First-principles data

A Si dangling bond (backed by three Si, a centre of the Pb family) near the interface of SiO2 on a Si(001) substrate (model #3) (0.9 Å into the Si from interface 1, total charge 0, reaction: Si-H + HF → Si-F + H2) was studied in r²SCAN + transition-state theory with a kT/h prefactor (remark: one path at one site in one model; the products have a lower arrangement; not checked against measurements), where its base-10 logarithm of the reverse rate constant (s⁻¹) including zero-point energy at 125 °C equals -11.6 and its base-10 logarithm of the reverse rate constant (s⁻¹) including zero-point energy at 400 °C equals -1.3.
Within HISS + transition-state theory with a kT/h prefactor, a Si dangling bond (backed by two C and one N) near the interface of nitrided SiO2 on 4H-SiC(11-20) (0.6 Å into the 4H-SiC from interface 1, total charge 0, reaction: Si• + H2O → Si-OH + H) (remark: one path at one site in one model; the bonds that change differ from those named; not checked against measurements) is found to have a base-10 logarithm of the reverse rate constant (s⁻¹) including zero-point energy at 125 °C of -1.8 and a base-10 logarithm of the reverse rate constant (s⁻¹) including zero-point energy at 400 °C of 4.5.
Within RPBE + transition-state theory with a kT/h prefactor, a dangling bond on an As atom bonded to two Ga atoms and one In atom close to the In0.5Ga0.5As(110)/Al2O3 interface (1.0 Å into the In0.5Ga0.5As from interface 1, the upper (110) face of In0.5Ga0.5As against Al2O3, total charge 0, reaction: As• + NH3 → As-NH2 + H) (remark: one path at one site in one model; the released atom ends up bonded, not free; an end point may not be fully relaxed; more than one step, with one saddle converged; not checked against measurements) is found to have a base-10 logarithm of the reverse rate constant (s⁻¹) including zero-point energy at 125 °C of 5.2 and a base-10 logarithm of the reverse rate constant (s⁻¹) including zero-point energy at 400 °C of 8.6.
a Ga dangling bond back-bonded to three N atoms near the interface of SiO2 on the polar faces of Al0.25Ga0.75N (0.6 Å into the Al0.25Ga0.75N from interface 1, the metal face, (0001), of Al0.25Ga0.75N against SiO2, total charge 0, reaction: among the atoms of Ga• + HCl, a step that breaks Ga-Cl, Ga-H, Ga-O and Cl-H and forms Al-Cl and O-H) was studied in HISS + transition-state theory with a kT/h prefactor (remark: one path at one site in one model; a more direct path may be much lower; not checked against measurements), where its base-10 logarithm of the reverse rate constant (s⁻¹) including zero-point energy at 125 °C equals 1.4 and its base-10 logarithm of the reverse rate constant (s⁻¹) including zero-point energy at 400 °C equals 6.3.
Within r²SCAN+rVV10 + transition-state theory with a kT/h prefactor, an O vacancy near the interface of amorphous Al2O3 on monolayer WSe2 (1.7 Å into the amorphous Al2O3 from interface 1, total charge +2, reaction: H in the O vacancy + H on a nearby anion → the vacancy + H2) (remark: one path at one site in one model; may include a change elsewhere in the stack; a higher saddle may be missing; an end point may not be fully relaxed; more than one step, with one saddle converged; not checked against measurements) is found to have a base-10 logarithm of the reverse rate constant (s⁻¹) including zero-point energy at 125 °C of -17.0 and a base-10 logarithm of the reverse rate constant (s⁻¹) including zero-point energy at 400 °C of -4.5.
Within HSE06 + transition-state theory with a kT/h prefactor, a Ge dangling bond (backed by two Si and one Ge) near the interface of SiO2 on relaxed Si0.5Ge0.5(001) (0.5 Å into the Si0.5Ge0.5 from interface 2, total charge 0, reaction: Ge-H + HCl → Ge-Cl + H2) (remark: one path at one site in one model; not checked against measurements) is found to have a base-10 logarithm of the reverse rate constant (s⁻¹) including zero-point energy at 125 °C of -0.9 and a base-10 logarithm of the reverse rate constant (s⁻¹) including zero-point energy at 400 °C of 5.0.
Within r²SCAN+rVV10 + transition-state theory with a kT/h prefactor, Si DB with Si_2O backbonding near the HfSiO4/Si(001) interface (0.7 Å into the Si from interface 1, the upper (001) face of Si against HfSiO4, total charge 0, reaction: among the atoms of Si• + HCl, a step that breaks O-Hf and O-H and forms Si-H and Si-Cl) (remark: one path at one site in one model; a more direct path may be much lower; not checked against measurements) is found to have a base-10 logarithm of the reverse rate constant (s⁻¹) including zero-point energy at 125 °C of -1.9 and a base-10 logarithm of the reverse rate constant (s⁻¹) including zero-point energy at 400 °C of 4.4.
an undercoordinated Ge atom (three bonds to Si, one dangling bond) near the boundary between SiO2 and the (001) surface of relaxed Si0.75Ge0.25 (0.5 Å into the Si0.75Ge0.25 from interface 2, total charge 0, reaction: Ge-H → bare Ge + H in a nearby bond) was studied in HISS + transition-state theory with a kT/h prefactor (remark: one path at one site in one model; more than one step, with one saddle converged; the products have a lower arrangement; the same calculation in HSE06 missed its lab check), where its base-10 logarithm of the reverse rate constant (s⁻¹) including zero-point energy at 125 °C equals 8.4 and its base-10 logarithm of the reverse rate constant (s⁻¹) including zero-point energy at 400 °C equals 10.5.